Calculated properties

DD-RSH-CAM predicts that substitutional iridium on the bismuth site in rhombohedral Bi2Se3 (R-3m, no. 166) has a distance from the Ir atom to its nearest neighbour, Se (charge 0) of 2.51 Å and a displacement of the Ir atom from the lattice site (charge 0) of 0.34 Å.